PBEsol ΔSCF on r²SCAN+rVV10 geometries gives a surface Hf atom (bonded to 3 O and 3 F, and to O of the adsorbate; 2.7 Å below the adsorbate-free surface's top heavy atom) beside intact adsorbed H2O on F-terminated amorphous HfO2 (6.7 F nm⁻²) (surface coverage 0.84 nm⁻²) (remark: its lab check passed, but had no case like this; one small patch, and a learned potential made the glass; the surface is metastable, as it has a lower form; its calibration, in a metal, may not carry over; a bond of the surface opens; less sure for a transition metal in a compound) an EB(Hf 4f7/2) (adsorbate-free surface E_vac = 0, calibrated to one experimental line) of 22.23 eV.